- Zr-Nb-Co compound ZrNbCo (Fmmm, #69): r2SCAN plasma frequency 3.20 eV, rms Fermi velocity 2.64 ×10⁵ m/s, resistivity times mean free path 14.0 ×10⁻¹⁶ Ω m², lowest plasma frequency 2.88 eV, highest plasma frequency 3.51 eV, resistivity times mean free path along best axis 11.8 ×10⁻¹⁶ Ω m²